Simulation summary

- cubic Ag (silver) in Fm-3m, free-standing 4.98 nm thick (111) film, number of atomic layers: 21, T: 300 K, transport axis: [1-21]: PBEsol + non-self-consistent spin-orbit coupling on rescaled r²SCAN geometries (remark: not checked against measurements) ballistic conductance per width (Fermi level shifted by -0.2 eV) 52.8 G₀/nm, ballistic conductance per width (Fermi level shifted by -0.1 eV) 53.3 G₀/nm, ballistic conductance per width (Fermi level shifted by +0.1 eV) 54.1 G₀/nm, ballistic conductance per width (Fermi level shifted by +0.2 eV) 54.3 G₀/nm
- cubic Nb (niobium) in Im-3m, free-standing 2.35 nm thick (110) film, number of atomic layers: 10, T: 300 K, transport axis: [001]: PBEsol + non-self-consistent spin-orbit coupling on rescaled r²SCAN geometries (remark: not checked against measurements) ballistic conductance per width 51.6 G₀/nm, ballistic conductance per cross-sectional area 1.72 ×10¹⁵ S/m², ratio to the bulk's ballistic conductance per area 0.872, ratio to the bulk's conductivity (at the same constant relaxation time) 0.793
- tetragonal MoSi<sub>2</sub> (molybdenum disilicide) in I4/mmm, free-standing 3.13 nm thick (001) film, 24 atomic planes, Si termination top and bottom, bulk-truncated d<sub>12</sub>(Si–Mo) = 1.29 Å, 300 K, I ∥ [010]: r²SCAN (remark: not checked against measurements) ballistic conductance per width (Fermi level shifted by -0.2 eV) 7.62 G₀/nm, ballistic conductance per width (Fermi level shifted by -0.1 eV) 6.43 G₀/nm, ballistic conductance per width (Fermi level shifted by +0.1 eV) 7.11 G₀/nm, ballistic conductance per width (Fermi level shifted by +0.2 eV) 7.36 G₀/nm
- cubic RhAl (rhodium aluminide) in Pm-3m, free-standing 0.77 nm thick (111) film, 9 atomic planes, both outermost planes Al, [1-21] transport at 300 K: PBEsol on rescaled r²SCAN geometries (remark: not checked against measurements) ballistic conductance per width (Fermi level shifted by -0.2 eV) 6.17 G₀/nm, ballistic conductance per width (Fermi level shifted by -0.1 eV) 5.78 G₀/nm, ballistic conductance per width (Fermi level shifted by +0.1 eV) 5.84 G₀/nm, ballistic conductance per width (Fermi level shifted by +0.2 eV) 6.28 G₀/nm
- cubic Pt (platinum) in Fm-3m, free-standing 0.78 nm thick (100) film, number of atomic layers: 4, T: 300 K, transport axis: [011]: GGA-PBEsol (remark: not checked against measurements) ballistic conductance per width (Fermi level shifted by -0.2 eV) 16.7 G₀/nm, ballistic conductance per width (Fermi level shifted by -0.1 eV) 16.5 G₀/nm, ballistic conductance per width (Fermi level shifted by +0.1 eV) 15.1 G₀/nm, ballistic conductance per width (Fermi level shifted by +0.2 eV) 12.3 G₀/nm
- cubic Rh (rhodium metal) in Fm-3m, free-standing 0.22 nm thick (111) film, conduction along [10-1] at 300 K, thickness of 1 atomic plane: PBEsol on rescaled r²SCAN geometries (remark: not checked against measurements) ballistic conductance per width 9.62 G₀/nm, ballistic conductance per cross-sectional area 3.42 ×10¹⁵ S/m², ratio to the bulk's ballistic conductance per area 1.47, ratio to the bulk's conductivity (at the same constant relaxation time) 1.51, share of the ballistic conductance in the majority spin channel 32 %
- cubic Co (cobalt) in Fm-3m, free-standing 1.73 nm thick (100) film, number of atomic layers: 10, T: 300 K, transport axis: [001]: GGA-PBEsol (remark: not checked against measurements) ballistic conductance per width 33.8 G₀/nm, ballistic conductance per cross-sectional area 1.51 ×10¹⁵ S/m², ratio to the bulk's ballistic conductance per area 0.867, ratio to the bulk's conductivity (at the same constant relaxation time) 0.847, share of the ballistic conductance in the majority spin channel 33 %
- Mo in Im-3m, free-standing 1.78 nm thick (110) film, 8 atomic layers, with 7.1 H atoms/nm² adsorbed in an ordered layer on the top face, 300 K, current along [001]: PBEsol on rescaled r²SCAN geometries (remark: not checked against measurements) ballistic conductance per width (Fermi level shifted by -0.2 eV) 26.0 G₀/nm, ballistic conductance per width (Fermi level shifted by -0.1 eV) 26.8 G₀/nm, ballistic conductance per width (Fermi level shifted by +0.1 eV) 27.0 G₀/nm, ballistic conductance per width (Fermi level shifted by +0.2 eV) 28.2 G₀/nm
- cubic Cu (copper) in Fm-3m, free-standing 1.86 nm thick (111) film, 9 atomic planes, ordered array of 9 N adatoms per nm² on the upper surface, at 300 K, current flow in the [1-21] direction: PBEsol on rescaled r²SCAN geometries (remark: not checked against measurements) ballistic conductance per width (Fermi level shifted by -0.2 eV) 21.8 G₀/nm, ballistic conductance per width (Fermi level shifted by -0.1 eV) 21.7 G₀/nm, ballistic conductance per width (Fermi level shifted by +0.1 eV) 20.9 G₀/nm, ballistic conductance per width (Fermi level shifted by +0.2 eV) 20.4 G₀/nm
- hexagonal Ru (ruthenium) in P6<sub>3</sub>/mmc, free-standing 1.07 nm thick (0001) film, 5 atomic planes, ordered array of 7.9 O adatoms per nm² on the upper surface, at 300 K, current flow in the [11-20] direction: PBEsol on rescaled r²SCAN geometries (remark: not checked against measurements) ballistic conductance per width 17.2 G₀/nm, ballistic conductance per cross-sectional area 1.26 ×10¹⁵ S/m², ratio to the bulk's ballistic conductance per area 0.854, ratio to the bulk's conductivity (at the same constant relaxation time) 0.585, ratio to the clean film's ballistic conductance (along the same crystal direction) 0.695
- hexagonal WC (tungsten carbide) in P-6m2, free-standing 1.28 nm thick (0001) film, 9 atomic planes, both outermost planes W, [1-100] transport at 300 K: RPBE on rescaled r²SCAN geometries (remark: not checked against measurements) ballistic conductance per width (Fermi level shifted by -0.2 eV) 7.58 G₀/nm, ballistic conductance per width (Fermi level shifted by -0.1 eV) 7.24 G₀/nm, ballistic conductance per width (Fermi level shifted by +0.1 eV) 6.20 G₀/nm, ballistic conductance per width (Fermi level shifted by +0.2 eV) 5.91 G₀/nm
- cubic Al<sub>3</sub>Sc (scandium trialuminide) in Pm-3m, free-standing 0.72 nm thick (110) film, 5 atomic planes, Al termination on each side, ordered H adsorption on the top surface at 4.2 atoms nm⁻², [1-10] transport at 300 K: RPBE on rescaled r²SCAN geometries (remark: not checked against measurements) ballistic conductance per width (Fermi level shifted by -0.2 eV) 6.08 G₀/nm, ballistic conductance per width (Fermi level shifted by -0.1 eV) 5.84 G₀/nm, ballistic conductance per width (Fermi level shifted by +0.1 eV) 5.70 G₀/nm, ballistic conductance per width (Fermi level shifted by +0.2 eV) 5.52 G₀/nm
- cubic NiSi<sub>2</sub> (nickel disilicide) in Fm-3m, free-standing 0.62 nm thick (111) film, 6 atomic planes, both sides ending in Si 0.78 Å above the adjacent Ni plane as cut, ordered H overlayer adsorbed on the upper side at 8 atoms nm⁻², current in the [10-1] direction at 300 K: RPBE on rescaled r²SCAN geometries (remark: not checked against measurements) ballistic conductance per width (Fermi level shifted by -0.2 eV) 6.52 G₀/nm, ballistic conductance per width (Fermi level shifted by -0.1 eV) 5.78 G₀/nm, ballistic conductance per width (Fermi level shifted by +0.1 eV) 3.74 G₀/nm, ballistic conductance per width (Fermi level shifted by +0.2 eV) 3.11 G₀/nm
- cubic Ir (iridium) in Fm-3m, free-standing 1.78 nm thick (111) film, 8 atomic planes, ordered array of 7.8 F adatoms per nm² on the upper surface, at 300 K, current flow in the [10-1] direction: r²SCAN (remark: not checked against measurements) ballistic conductance per width 32.6 G₀/nm, ballistic conductance per cross-sectional area 1.42 ×10¹⁵ S/m², ratio to the bulk's ballistic conductance per area 0.709, ratio to the bulk's conductivity (at the same constant relaxation time) 0.522, ratio to the clean film's ballistic conductance (along the same crystal direction) 0.818
- orthorhombic IrSi (iridium monosilicide) in Pnma, free-standing 0.42 nm thick (101) film, 6 atomic planes, Ir termination top and bottom, bulk-truncated d<sub>12</sub>(Ir–Si) = 0.21 Å, 300 K, I ∥ [010]: RPBE on rescaled r²SCAN geometries (remark: not checked against measurements; partly reconstructed from the ideal cut) ballistic conductance per width 3.14 G₀/nm, ballistic conductance per cross-sectional area 0.579 ×10¹⁵ S/m², ratio to the bulk's ballistic conductance per area 0.857, ratio to the bulk's conductivity (at the same constant relaxation time) 0.779
- hexagonal MoP (molybdenum phosphide) in P-6m2, free-standing 1.11 nm thick (0001) film, 7 atomic planes, both outermost planes Mo, [11-20] transport at 300 K: PBEsol + non-self-consistent spin-orbit coupling on rescaled r²SCAN geometries (remark: not checked against measurements) ballistic conductance per width (Fermi level shifted by -0.2 eV) 11.6 G₀/nm, ballistic conductance per width (Fermi level shifted by -0.1 eV) 11.3 G₀/nm, ballistic conductance per width (Fermi level shifted by +0.1 eV) 8.98 G₀/nm, ballistic conductance per width (Fermi level shifted by +0.2 eV) 9.20 G₀/nm
- tetragonal TaP (tantalum phosphide) in I4<sub>1</sub>md, free-standing 1.71 nm thick (001) film, 12-atomic-layer slab, asymmetrically terminated, topmost layer Ta, 300 K, J ∥ lower-σ in-plane <100> axis: RPBE on rescaled r²SCAN geometries (remark: not checked against measurements; functionals differ widely on its moments) ballistic conductance per width 7.57 G₀/nm, ballistic conductance per cross-sectional area 0.341 ×10¹⁵ S/m², ratio to the bulk's ballistic conductance per area 6.75, ratio to the bulk's conductivity (at the same constant relaxation time) 4.48, share of the ballistic conductance in the majority spin channel 53 %
- PtSi in Pnma, free-standing 1.19 nm thick (001) film, 16 atomic layers, both faces Si-terminated and cut 0.66 Å above the next Pt layer, 300 K, current along [010]: r²SCAN (remark: not checked against measurements) ballistic conductance per width 7.15 G₀/nm, ballistic conductance per cross-sectional area 0.465 ×10¹⁵ S/m², ratio to the bulk's ballistic conductance per area 1.08, ratio to the bulk's conductivity (at the same constant relaxation time) 0.965
- hexagonal Os (osmium) in P6<sub>3</sub>/mmc, free-standing 0.69 nm thick (11-20) film, number of atomic layers: 5, T: 300 K, transport axis: [1-100]: RPBE on rescaled r²SCAN geometries (remark: not checked against measurements) ballistic conductance per width (Fermi level shifted by -0.2 eV) 6.54 G₀/nm, ballistic conductance per width (Fermi level shifted by -0.1 eV) 7.59 G₀/nm, ballistic conductance per width (Fermi level shifted by +0.1 eV) 8.04 G₀/nm, ballistic conductance per width (Fermi level shifted by +0.2 eV) 7.59 G₀/nm
- cubic Ta (tantalum) in Im-3m, free-standing 0.66 nm thick (100) film, number of atomic layers: 4, T: 300 K, transport axis: [011]: RPBE on rescaled r²SCAN geometries (remark: not checked against measurements) ballistic conductance per width (Fermi level shifted by -0.2 eV) 8.54 G₀/nm, ballistic conductance per width (Fermi level shifted by -0.1 eV) 7.72 G₀/nm, ballistic conductance per width (Fermi level shifted by +0.1 eV) 7.82 G₀/nm, ballistic conductance per width (Fermi level shifted by +0.2 eV) 10.1 G₀/nm
- orthorhombic NiSi (nickel monosilicide) in Pnma, free-standing 0.5 nm thick (010) film, number of atomic layers: 3, T: 300 K, transport axis: [001]: r²SCAN (remark: not checked against measurements) ballistic conductance per width 4.49 G₀/nm, ballistic conductance per cross-sectional area 0.696 ×10¹⁵ S/m², ratio to the bulk's ballistic conductance per area 1.38, ratio to the bulk's conductivity (at the same constant relaxation time) 1.11
- RuAl in Pm-3m, free-standing 2.95 nm thick (110) film, 14 atomic layers, with 7.9 O atoms/nm² adsorbed in an ordered layer on the top face, 300 K, current along [1-10]: PBEsol on rescaled r²SCAN geometries (remark: not checked against measurements; functionals differ widely on its moments) ballistic conductance per width (Fermi level shifted by -0.2 eV) 35.0 G₀/nm, ballistic conductance per width (Fermi level shifted by -0.1 eV) 33.2 G₀/nm, ballistic conductance per width (Fermi level shifted by +0.1 eV) 29.7 G₀/nm, ballistic conductance per width (Fermi level shifted by +0.2 eV) 26.7 G₀/nm
- NbP in I41md, free-standing 0.5 nm thick (100) film, 3 atomic layers, 300 K, current along [010]: RPBE on rescaled r²SCAN geometries (remark: not checked against measurements; functionals differ widely on its moments) ballistic conductance per width 3.24 G₀/nm, ballistic conductance per cross-sectional area 0.497 ×10¹⁵ S/m², ratio to the bulk's ballistic conductance per area 8.01, ratio to the bulk's conductivity (at the same constant relaxation time) 3.56, share of the ballistic conductance in the majority spin channel 74 %
- cubic CoAl (cobalt aluminide) in Pm-3m, free-standing 1.2 nm thick (110) film, 6 atomic planes, ordered array of 8.9 N adatoms per nm² on the upper surface, at 300 K, current flow in the [001] direction: RPBE on rescaled PBEsol geometries (remark: not checked against measurements) ballistic conductance per width 7.41 G₀/nm, ballistic conductance per cross-sectional area 0.471 ×10¹⁵ S/m², ratio to the bulk's ballistic conductance per area 1.01, ratio to the bulk's conductivity (at the same constant relaxation time) 0.637, ratio to the clean film's ballistic conductance (along the same crystal direction) 0.726
- cubic CoSi<sub>2</sub> (cobalt disilicide) in Fm-3m, free-standing 0.61 nm thick (111) film, 6 atomic planes, Si termination top and bottom, bulk-truncated d<sub>12</sub>(Si–Co) = 0.77 Å, 300 K, I ∥ [10-1]: RPBE on rescaled r²SCAN geometries (remark: not checked against measurements) ballistic conductance per width (Fermi level shifted by -0.2 eV) 9.89 G₀/nm, ballistic conductance per width (Fermi level shifted by -0.1 eV) 9.22 G₀/nm, ballistic conductance per width (Fermi level shifted by +0.1 eV) 7.21 G₀/nm, ballistic conductance per width (Fermi level shifted by +0.2 eV) 6.18 G₀/nm
- IrAl in Pm-3m, free-standing 4.02 nm thick (110) film, 19 atomic layers, 300 K, current along [1-10]: PBEsol on rescaled r²SCAN geometries (remark: not checked against measurements) ballistic conductance per width (Fermi level shifted by -0.2 eV) 13.6 G₀/nm, ballistic conductance per width (Fermi level shifted by -0.1 eV) 14.0 G₀/nm, ballistic conductance per width (Fermi level shifted by +0.1 eV) 14.8 G₀/nm, ballistic conductance per width (Fermi level shifted by +0.2 eV) 17.7 G₀/nm
- orthorhombic TiSi<sub>2</sub> (titanium disilicide) in Fddd, free-standing 0.64 nm thick (001) film, axes chosen so that a < b < c, 3-atomic-layer slab, ordered hydrogen overlayer on the upper surface, coverage 5.1 atoms nm⁻², 300 K, current in the [1-10] direction: PBEsol on rescaled r²SCAN geometries (remark: not checked against measurements) ballistic conductance per width 3.00 G₀/nm, ballistic conductance per cross-sectional area 0.366 ×10¹⁵ S/m², ratio to the bulk's ballistic conductance per area 0.585, ratio to the bulk's conductivity (at the same constant relaxation time) 0.310, ratio to the clean film's ballistic conductance (along the same crystal direction) 0.718
- hexagonal VSi<sub>2</sub> (vanadium disilicide) in P6<sub>2</sub>22, free-standing 0.35 nm thick (10-10) film, 5 atomic planes thick, silicon outermost on each side, initially 0.64 Å from the silicon plane beneath, conduction along [0001] at 300 K: r²SCAN (remark: not checked against measurements; magnetic here, unlike the bulk, perhaps spuriously; functionals differ widely on its moments) ballistic conductance per width 3.12 G₀/nm, ballistic conductance per cross-sectional area 0.694 ×10¹⁵ S/m², ratio to the bulk's ballistic conductance per area 1.72, ratio to the bulk's conductivity (at the same constant relaxation time) 2.68, share of the ballistic conductance in the majority spin channel 38 %
- cubic NiAl (nickel monoaluminide) in Pm-3m, free-standing 2.23 nm thick (110) film, number of atomic layers: 11, T: 300 K, transport axis: [1-10]: r²SCAN (remark: not checked against measurements) ballistic conductance per width 25.7 G₀/nm, ballistic conductance per cross-sectional area 0.894 ×10¹⁵ S/m², ratio to the bulk's ballistic conductance per area 0.870, ratio to the bulk's conductivity (at the same constant relaxation time) 0.758
- CuAl2 in I4/mcm, free-standing 2.9 nm thick (100) film, 29 atomic layers, both faces Al-terminated and cut 1.09 Å above the next Al layer, 300 K, current along [001]: PBEsol on rescaled r²SCAN geometries (remark: not checked against measurements) ballistic conductance per width (Fermi level shifted by -0.2 eV) 34.2 G₀/nm, ballistic conductance per width (Fermi level shifted by -0.1 eV) 35.2 G₀/nm, ballistic conductance per width (Fermi level shifted by +0.1 eV) 33.4 G₀/nm, ballistic conductance per width (Fermi level shifted by +0.2 eV) 33.2 G₀/nm
- cubic CoSi (cobalt monosilicide) in P2<sub>1</sub>3, free-standing 0.44 nm thick (100) film, slab of 8 atomic layers ending in Co/Si on each side, both truncated 0.87 Å above the next Co/Si plane, 300 K, current flow along the in-plane <100> axis of higher conductance: r²SCAN (remark: not checked against measurements; the relaxation wasn't fully converged; magnetic here, unlike the bulk, perhaps spuriously; functionals differ widely on its moments) ballistic conductance per width 3.62 G₀/nm, ballistic conductance per cross-sectional area 0.640 ×10¹⁵ S/m², ratio to the bulk's ballistic conductance per area 9.74, ratio to the bulk's conductivity (at the same constant relaxation time) 22.3, share of the ballistic conductance in the majority spin channel 51 %